DFT results

At the r2SCAN+rVV10 level, PdYBaSe3 [P21/m, #11] shows an unscreened free-carrier plasma energy ħω_p of 1.52 eV, a minimum Drude plasma frequency over polarization directions of 0.34 eV, an energy of the lowest plasmon mode of 1.00 eV, an energy width of the transparent range above the plasmon of 0.28 eV, an absorptance averaged over the solar spectrum in the opaque limit of 75 % and a visible transmittance T_vis at a film thickness of 10 nm of 68 %.

According to r²SCAN, Hf6Ru5Ir [Immm] has an unscreened free-carrier plasma energy ħω_p of 4.06 eV, a minimum Drude plasma frequency over polarization directions of 3.87 eV, an energy of the lowest plasmon mode of 15.61 eV, an absorptance averaged over the solar spectrum in the opaque limit of 47 %, a visible transmittance T_vis at a film thickness of 10 nm of 25 % and a spectral width of the indefinite-permittivity range of 0.00 eV.